cyclo[CH2CH2CH2CH2CH] surface species on iridium (211) | rev-vdW-DF2 | d(C_ads–Ir_surf), shortest 2.17 Å | d(H_ads–Ir_surf), shortest 1.80 Å | longest C-H bond length in the adsorbate 1.24 Å | longest C-C bond length in the adsorbate 1.53 Å